We ran r2SCAN meta-GGA on Al3 Cu2 Hf1 Pd1 Zr2 (Amm2) and found that its quadrupole coupling size (Zr) is 31.3 MHz, its highest NQR line (Zr) is 9.06 MHz, its field gradient Vzz (Pd) is -5.27 ×10²¹ V/m², its field gradient's asymmetry (Pd) is 0.20, its quadrupole coupling size (Pd) is 84.1 MHz and its highest NQR line (Pd) is 25.0 MHz.
We ran r²SCAN+rVV10 on K1 Li1 Te3 U1 (Cmcm) and found that its quadrupole coupling size (Li) is 0.029 MHz and its highest NQR line (Li) is 0.016 MHz.
When MgNiCo3O8 (R-3m) is calculated with r²SCAN+U, the quadrupole coupling size (Ni) is 4.85 MHz, the highest NQR line (Ni) is 2.43 MHz, the field gradient Vzz (Co) is -13.5 ×10²¹ V/m², the field gradient's asymmetry (Co) is 0.71, the quadrupole coupling size (Co) is 137 MHz and the highest NQR line (Co) is 27.9 MHz.
We ran r2SCAN meta-GGA on SrNiCuAl5 (Imm2) and found that its quadrupole coupling size (Ni) is 4.37 MHz, its highest NQR line (Ni) is 2.51 MHz, its field gradient Vzz (Cu) is 0.54 ×10²¹ V/m², its field gradient's asymmetry (Cu) is 0.52, its quadrupole coupling size (Cu) is 2.89 MHz and its highest NQR line (Cu) is 1.51 MHz.
When Br8 H2 K1 Np1 (P$\bar{1}$) is calculated with r²SCAN+rVV10, the quadrupole coupling size (H) is 0.114 MHz and the highest NQR line (H) is 0.086 MHz.
When Cu1 Pd1 Ti1 (I4mm) is calculated with r2SCAN meta-GGA, the quadrupole coupling size (Pd) is 73.5 MHz, the highest NQR line (Pd) is 22.1 MHz, the field gradient Vzz (Cu) is -1.84 ×10²¹ V/m², the field gradient's asymmetry (Cu) is 0.00, the quadrupole coupling size (Cu) is 9.81 MHz and the highest NQR line (Cu) is 4.91 MHz.
When Hf1 Ni1 Rh1 Zn1 (I$\bar{4}$m2) is calculated with r2SCAN meta-GGA, the quadrupole coupling size (Ni) is 0.461 MHz, the highest NQR line (Ni) is 0.231 MHz, the field gradient Vzz (Rh) is 1.41 ×10²¹ V/m², the field gradient's asymmetry (Rh) is 0.00, the field gradient Vzz (Zn) is -1.27 ×10²¹ V/m² and the field gradient's asymmetry (Zn) is 0.00.
We ran r2SCAN meta-GGA on Al1 F1 H4 K2 (P4/mmm) and found that its quadrupole coupling size (Al) is 18.5 MHz, its highest NQR line (Al) is 5.56 MHz, its field gradient Vzz (H) is 0.55 ×10²¹ V/m², its field gradient's asymmetry (H) is 0.07, its quadrupole coupling size (H) is 0.038 MHz and its highest NQR line (H) is 0.029 MHz.